Task: estimate the r²SCAN result for IrRh₄Sc [C2/m].
Answer: density 12.36 g/cm³, energy above competing phases 93 meV/atom, cohesive energy 5.87 eV/atom and states at Fermi level 1.13 per eV per atom

In the lab, INa (Fm-3m) shows a density of 3.67 g/cm³ and a cohesive energy of 120.8 kcal/mol, or 2.619 eV per atom (298 K).
Q: What does r2SCAN+rVV10 give for INa [Fm-3m]?
A: The density is 3.80 g/cm³, the energy above competing phases is -795 meV/atom and the cohesive energy is 2.77 eV/atom.

Q: What does r²SCAN give for CaLa3N [Pm-3m]?
A: The density is 5.26 g/cm³, the energy above competing phases is 95 meV/atom, the cohesive energy is 4.26 eV/atom and the states at Fermi level is 1.15 per eV per atom.

Q: What does r²SCAN give for CaAs2O6 [P-31m]?
A: The density is 4.59 g/cm³, the energy above competing phases is -78 meV/atom and the cohesive energy is 4.70 eV/atom.

Q: What does r2SCAN+rVV10 give for Bi₂CsS₄Tl [R-3m]?
A: The density is 6.46 g/cm³, the energy above competing phases is 1 meV/atom and the cohesive energy is 3.28 eV/atom.

Task: estimate the r²SCAN result for As₂Na₂S₃Se [P1].
Answer: density 3.12 g/cm³ and cohesive energy 3.10 eV/atom

Task: estimate the r²SCAN result for FeLi₃MoO₅ [P-1].
Answer: density 4.66 g/cm³, energy above competing phases 31 meV/atom and cohesive energy 4.99 eV/atom

Q: What does r²SCAN give for glaserite-type MoO₄Tl₂ [P-3m1]?
A: The density is 6.83 g/cm³, the energy above competing phases is 9 meV/atom and the cohesive energy is 4.69 eV/atom.

Q: What does GGA-PBEsol give for Li2CaPd2 [I4/mmm]?
A: The density is 4.91 g/cm³ and the states at Fermi level is 0.28 per eV per atom.

In experiments on B2Zr (P6/mmm), the density is 6.1 g/cm³ (theoretical density).
Q: What does r²SCAN give for AlB2-type B₂Zr [P6/mmm]?
A: The density is 6.08 g/cm³, the energy above competing phases is -280 meV/atom and the states at Fermi level is 0.09 per eV per atom.

Task: estimate the r²SCAN result for MgPdSn [F-43m].
Answer: density 6.63 g/cm³, energy above competing phases -9 meV/atom, cohesive energy 3.57 eV/atom and states at Fermi level 0.42 per eV per atom

Task: estimate the r2SCAN+rVV10 result for Ba₂H₄Pt [P-6m2].
Answer: density 5.76 g/cm³, energy above competing phases 240 meV/atom and cohesive energy 3.30 eV/atom

Task: estimate the DFT-LDA result for Ca2H2Br [P-3m1].
Answer: density 3.16 g/cm³ and states at Fermi level 0.44 per eV per atom

Task: estimate the r2SCAN+rVV10 result for CsSbSn [P6₃mc].
Answer: density 5.08 g/cm³, energy above competing phases -13 meV/atom and cohesive energy 2.80 eV/atom

Task: estimate the optB86b-vdW result for Li3BiH [Immm].
Answer: density 4.43 g/cm³ and states at Fermi level 0.126 per eV per atom

Task: estimate the r2SCAN+rVV10 result for Cl₂IK [Pnma].
Answer: density 3.25 g/cm³, energy above competing phases 9 meV/atom and cohesive energy 2.55 eV/atom